Computed values

formula, symmetry, case, method, electron affinity [eV]
(10-10) Na2LiF3 surface, P-3m1, 8.2 Å thick film, DFT-PBE, 1.68